DFT results

Calculations on Bi3K4SbO12 (R-3) with r2SCAN yield a K0 of 65 GPa.